Simulation summary

- TiCrGe (space group P-62m), no spin: r²SCAN D$_{calc}$ 6.75 g/cm^3, E$_{coh}$ 4.31 eV per atom, electronic density of states at the Fermi level N(E$_{F}$) 1.297 per eV per atom